Simulation summary

Compound, Symmetry, Method, Result
Ca4PNSe, Cmcm, r2SCAN meta-GGA, mean electron mass 0.42 electron masses
CsClO2, Cmcm, r2SCAN meta-GGA, electron density of states mass 0.93 m_e; effective density of conduction states at 300 K 2.3e+19 per cm³; distance to the next conduction band 0.18 eV; hole mass 2.5 m_e; hole density of states mass 2.4 m_e; effective density of valence states at 300 K 9.3e+19 per cm³
Pd2Au3, Cmcm, r2SCAN meta-GGA, plasma frequency 5.09 eV; rms Fermi velocity 7.74 ×10⁵ m/s; resistivity times mean free path 15.9 ×10⁻¹⁶ Ω m²; lowest plasma frequency 4.82 eV; highest plasma frequency 5.54 eV; resistivity times mean free path along best axis 14.5 ×10⁻¹⁶ Ω m²
CaFe4Si6, I-42m, HSE06 hybrid DFT, theoretical least direct gap 0.24 eV
ordered Sc2Ge0.5Si0.5N, P-6m2, r2SCAN meta-GGA, field gradient Vzz (Ge) -23.7 ×10²¹ V/m²; field gradient's asymmetry (Ge) 0.00; quadrupole coupling size (Ge) 112 MHz; highest NQR line (Ge) 18.7 MHz; field gradient Vzz (Si) -9.26 ×10²¹ V/m²; field gradient's asymmetry (Si) 0.00
RhPtZn2, Fm-3m, r2SCAN meta-GGA, wavelength (dip in reflectance) 430 nm; reflectance (dip in reflectance) 45 %
K4MnO4, P-1, r²SCAN+U, hole mass (at 10° from b) 4.0 m_e; hole mass (at 14° from the normal to the bc plane) 23 m_e
CeGdCu2O2Se2, P4mm, r2SCAN meta-GGA, nearest neighbours (Gd–O) 2.28 Å; nearest neighbours (Ce–O) 2.34 Å; nearest neighbours (Cu–Se) 2.50 Å